At the PBEsol level, SrMoF6 in I4/m (under uniaxial strain of +2% in the [110] direction) shows a density of states N(E) averaged over approximately EF ± 0.2 eV of 0.966 states/eV per atom, a spin polarization near EF of 100 % and a maximum site-projected spin moment of 1.236 Bohr magnetons. According to r2SCAN+SOC, ordered K1.5Na0.5N2Cl in Cm has a density of states N(E) averaged over approximately EF ± 0.2 eV of 0.524 states/eV per atom. At the HSE06 level, La2RuSe in R-3m shows a density of states N(E) averaged over approximately EF ± 0.2 eV of 0.283 states/eV per atom. At the PBEsol level, BaIn2Ga2 in I4/mmm shows a density of states N(E) averaged over approximately EF ± 0.2 eV of 0.244 states/eV per atom.